{"formula": "tetragonal Zn₂PBr", "sg": "I4̄2d", "xc": "derived from HSE06, and from the study of doping limits (r2SCAN, against HSE06's band edges)", "separation of the n-type and p-type Fermi-level pinning energies [eV]": 1.12}
{"formula": "tetragonal Li₂CdSnSe₄", "sg": "I4̄2m", "xc": "derived from HSE06, and from the study of doping limits (r2SCAN+rVV10, against HSE06's band edges)", "separation of the n-type and p-type Fermi-level pinning energies [eV]": 1.15}
{"formula": "cubic Na₃AsSe₃", "sg": "P2₁3", "xc": "derived from HSE06, and from the study of doping limits (r2SCAN+rVV10, against HSE06's band edges)", "separation of the n-type and p-type Fermi-level pinning energies [eV]": 1.91}
{"formula": "rhombohedral Sc₂CO", "sg": "R3̄m", "xc": "derived from HSE06, and from the study of doping limits (r2SCAN, against HSE06's band edges)", "separation of the n-type and p-type Fermi-level pinning energies [eV]": 0.83}
{"formula": "SrLaInSeS3", "sg": "Pnma", "xc": "derived from HSE06, and from the study of doping limits (r2SCAN+rVV10, against HSE06's band edges)", "separation of the n-type and p-type Fermi-level pinning energies [eV]": 0.84}
{"formula": "trigonal LuAg₄Sc₃S₈", "sg": "P3m1", "xc": "derived from HSE06, and from the study of doping limits (r2SCAN, against HSE06's band edges)", "separation of the n-type and p-type Fermi-level pinning energies [eV]": 0.52}
{"formula": "monoclinic Na₂CaCu₂Ge₂Se₆", "sg": "C2", "xc": "derived from HSE06, and from the study of doping limits (r2SCAN+rVV10, against HSE06's band edges)", "separation of the n-type and p-type Fermi-level pinning energies [eV]": 0.36}
{"formula": "ZnGaGeN3", "sg": "Cc", "xc": "derived from HSE06, and from the study of doping limits (r2SCAN, against HSE06's band edges)", "separation of the n-type and p-type Fermi-level pinning energies [eV]": 0.86}
{"formula": "orthorhombic Sn₃O₄", "sg": "Pbcn", "xc": "derived from HSE06, and from the study of doping limits (r2SCAN+rVV10, against HSE06's band edges)", "separation of the n-type and p-type Fermi-level pinning energies [eV]": 2.46}
{"formula": "monoclinic AgZn₆AlTe₂S₆", "sg": "Cm", "xc": "derived from HSE06, and from the study of doping limits (r2SCAN, against HSE06's band edges)", "separation of the n-type and p-type Fermi-level pinning energies [eV]": 0.20}
{"formula": "Mg5InAl9Te20", "sg": "P1", "xc": "derived from HSE06, and from the study of doping limits (r2SCAN+rVV10, against HSE06's band edges)", "separation of the n-type and p-type Fermi-level pinning energies [eV]": 0.45}
{"formula": "MgAl4SiAs6", "sg": "I-42d", "xc": "derived from HSE06, and from the study of doping limits (r2SCAN, against HSE06's band edges)", "separation of the n-type and p-type Fermi-level pinning energies [eV]": 0.42}
{"formula": "monoclinic LiAgZn₄Al₂O₈", "sg": "P2₁/c", "xc": "derived from HSE06, and from the study of doping limits (r2SCAN, against HSE06's band edges)", "separation of the n-type and p-type Fermi-level pinning energies [eV]": 0.74}
{"formula": "CuAl2PS2", "sg": "I-4m2", "xc": "derived from HSE06, and from the study of doping limits (r2SCAN, against HSE06's band edges)", "separation of the n-type and p-type Fermi-level pinning energies [eV]": 1.17}
{"formula": "KBaSiTe3", "sg": "C2/m", "xc": "derived from HSE06, and from the study of doping limits (r2SCAN, against HSE06's band edges)", "separation of the n-type and p-type Fermi-level pinning energies [eV]": 0.21}
{"formula": "orthorhombic Sn₂O₃", "sg": "Pca2₁", "xc": "derived from HSE06, and from the study of doping limits (r2SCAN+rVV10, against HSE06's band edges)", "separation of the n-type and p-type Fermi-level pinning energies [eV]": 2.45}